[PET-OMat-S (machine-learned potential)] Cs₂PtI₂Br₂ (Pmm2): bulk elastic modulus = 7 GPa
[GGA-PBEsol] Pd4Ag3 (Immm): bulk elastic modulus = 164 GPa
[GGA-PBEsol] RbTlI2 (R3m): bulk elastic modulus = 14 GPa
[r2SCAN+D3(BJ)] Al₂Se₂S₃ (C2/m): bulk elastic modulus = 24 GPa
[PET-MAD-S 1.6 (machine-learned potential)] CsK3Li2Sb2 (Pm): bulk elastic modulus = 14 GPa
[r²SCAN] In₅Sn₆ (C2/m): bulk elastic modulus = 44 GPa
[GAM] In₃Bi₃Te₂Se₄ (P1): bulk elastic modulus = 15 GPa
[MACE-MPA-0 (machine-learned potential)] Ti₂Cr₂Al₇Ga₅ (I-42m): bulk elastic modulus = 113 GPa